Simulation summary

diamond cubic silicon, antimony–carbon complex (Sb<sub>Si</sub>–C<sub>i</sub>), charge 0, spin 1/2, about Cs symmetry, nucleus: Si with 3 Si at 2.35 to 2.37 Å and 1 Sb at 2.66 Å, 5.86 Å from the atom with the most spin by DD-PBE0 on HSE06 geometries -> Voronoi spin population of the atom 0.090 electrons